When Al4P2AsSb [R3m] is calculated with r2SCAN+D3(BJ) (remark: doubtful: it includes the strain energy of another functional's geometry), the enthalpy of formation is -0.5 eV per atom.
When PdPtSbSn [P3m1, No. 156] is calculated with PET-OMAD-S (machine-learned potential), the enthalpy of formation is -0.5 eV per atom.
When B2Al2AsPSb2 [R3m, No. 160] is calculated with MACE-MPA-0 (machine-learned potential), the enthalpy of formation is 0.0 eV per atom.
We ran MACE-MPA-0+D3(BJ) (machine-learned potential) on Bi3SbSeTe5 [Cm] and found that its enthalpy of formation is -0.2 eV per atom.
When IrCuAl3 [P3m1] is calculated with DFT (LDA) (remark: doubtful: it includes the strain energy of another functional's geometry), the enthalpy of formation is -0.6 eV per atom.
When Nb3Al8 intermetallic [C2/m, No. 12] is calculated with DFT-PBEsol (remark: doubtful: it includes the strain energy of another functional's geometry), the enthalpy of formation is -0.3 eV per atom.
We ran revPBE on Hf2Sn2S3Te5 [Pm] (remark: doubtful: it includes the strain energy of another functional's geometry) and found that its enthalpy of formation is -0.6 eV per atom.
We ran DFT-r2SCAN on PtPdGeSi [Pmc21] and found that its enthalpy of formation is -0.5 eV per atom.